Computed values

compound & space group & system & theory & remark & result & observed \\
\hline
Y$_{2}$CH$_{2}$ & #164 & point defect $\mathrm{Si_{C}}$, on 1 of 6 sublattice sites & GGA-PBEsol & - & density of states within about 0.4 eV of the Fermi level 0.284 states/eV per atom & - \\
Ta (tantalum) & #229 & (111) surface plane, 4.7 Å thick film & GGA-PBE & doubtful: it includes the strain energy of another functional's geometry & surface energy 2.8 J/m² & Ta (bcc, Im-3m): mean surface energy 2.8 J/m² \\
WRe2O9 & P4/mmm & - & r²SCAN & - & energy of formation -1.9 eV per atom & - \\
Al$_{2}$AsCaGa & #156 & (11$\bar{2}$0) surface plane, 8.5 Å thick film & PET-OMat-S (machine-learned potential) & - & surface energy 0.7 J/m² & - \\
orthorhombic calcium chloride & #58 & point defect $\mathrm{S_{Cl}}$, doped with 6.25% sulfur & GGA-PBEsol & - & net spin moment of the cell 0.999 μB; largest spin moment on one atom 0.503 μB & - \\
S$_{4}$TaZr & #10 & free-standing 2D crystal, number of layers: 2 & r2SCAN+rVV10 & - & calculated band gap 0.0 eV & - \\
Zn3Pb & Pm-3m & - & GGA-PBEsol & - & volume 19 Å³ per atom & - \\
L10 PdAu & P4/mmm & - & GGA-PBE & - & volume 17 Å³ per atom & - \\
Pd2Ni3 & C2/m & (100) surface, 3.7 Å film & GGA-PBE & - & net moment 0.6 μB per atom & - \\
CdI2-type platinum dioxide & - & free-standing 2D crystal, number of layers: 3 & vdW-DF-C09 & - & hole mass (harmonic mean over directions) 1.788 m_e & - \\
Al$_{2}$NiTa & #119 & - & PET-OMat-S (machine-learned potential) & - & bulk modulus 145 GPa & - \\
Ga8AlInAs10 & P-4 & - & PET-OMat-S (machine-learned potential) & - & shear modulus (Hill average) 35.63 GPa; Young's modulus (Hill average) 88.73 GPa; highest zone-centre vibration of the computed cell 326.0 cm⁻¹; energy of mixing from Ga4AlAs5 and Ga4InAs5 in the I-4 structure 2.292 meV/atom & - \\
Ca$_{2}$O$_{6}$TiZr & #87 & - & GGA-PBE & doubtful & hole mass (harmonic mean over directions) 0.752 m_e & - \\
2H-tungsten ditelluride & - & - & HSEsol & - & calculated smallest direct gap 1.457 eV & - \\
TiZr & #164 & (10$\bar{1}$0) surface plane, 5.3 Å thick film & GGA-PBEsol & - & mean distance to the nearest neighbour 2.713 Å; distance between the film's outermost nuclei 2.961 Å; shortest distance between two atoms 2.623 Å & - \\
GeSi$_{2}$ & #8 & point defect $\mathrm{Ga_{Si}}$ (site 8 of 8), on 1 of 16 sublattice sites & GGA-PBE & doubtful: it includes the strain energy of another functional's geometry & substitution energy 0.5 eV & - \\
NaNbO$_{3}$ (sodium niobate) & #161 & (11$\bar{2}$0) surface plane, 5.5 Å thick film & GGA-PBEsol & - & ionization potential 5.8 eV & - \\
PdPt$_{5}$Si$_{3}$ & #5 & point defect $\mathrm{Co_{Pd}}$, on 1 of 4 sublattice sites & GGA-PBE & - & substitution energy 0.5 eV & - \\
niobium iron antimonide half-Heusler & - & (110) surface plane, 4.2 Å thick film & r2SCAN+rVV10 & doubtful & electron affinity 4.1 eV & - \\
B2 AuZn & #221 & - & MACE-MPA-0 (machine-learned potential) & - & energy of formation -0.2 eV per atom & formation enthalpy -46.1 kJ/mol, or -0.239 eV/atom (298 K) \\
InN$_{3}$Y$_{2}$ & #47 & - & LDA & - & hole mass (harmonic mean over directions) 0.314 m_e & - \\
MgSe$_{2}$Zn & #156 & (11$\bar{2}$0) surface plane, 6.2 Å thick film & HSE06+D4 & - & calculated band gap 3.4 eV & - \\
Al$_{7}$Cu & #12 & neutral point defect $\mathrm{Cu_{Al}}$ (site 2 of 4), 24-atom host supercell & GGA-PBEsol & - & density of states within about 0.4 eV of the Fermi level 0.395 states/eV per atom & - \\
CGe$_{3}$Si$_{16}$ & #1 & - & GGA-PBE & - & energy of mixing from GeSi4 and CSi4 in the Cm structure 26.60 meV/atom; hole mass (harmonic mean over directions) 0.216 m_e & - \\